[PBEsol] Ta atom at the [1-100]-axis symmetric tilt grain boundary on the (11-23) plane of hcp Ru, one solute atom per 0.83 nm² (remark: the same calculation in r2SCAN missed its lab check): min E_seg vs. substitutional solute in bulk Ru (E_seg < 0: segregation favored) = -0.92 eV